Calculated properties

iodine adatom on Si-terminated WSi2(112) (tetragonal) bearing 9.6 preadsorbed CO groups per square nanometre, simulation cell of 1.24 nm² in the surface plane
functional: rev-vdW-DF2
remark: the surface itself rearranges; the layer rearranges into a lower form than its reference; the layer has a lower arrangement that the search missed; the search may have missed a lower arrangement of the layer; may include a further rebuilding of the surface; the layer is metastable
shortest I–Si bond length between adsorbate and surface: 2.50 Å